rhombohedral Mn-Fe compound Mn2Fe5 (space group R-3m, No. 166), +3% uniaxial strain parallel to [0001]; PBE (remark: doubtful); cell length a: 2.435 Å; lattice parameter c: 43.28 Å; D_calc: 8.725 g/cm³; mean nearest-neighbor separation: 2.435 Å; shortest bond length from Fe to its first coordination sphere: 2.435 Å; longest Fe–neighbour distance in the first coordination sphere: 2.500 Å
trigonal Mo-Ni-Cu compound MoNiCu (space group P3m1, No. 156); PET-OMat-S (machine-learned potential); mean atomic volume: 13.0 Å^3/atom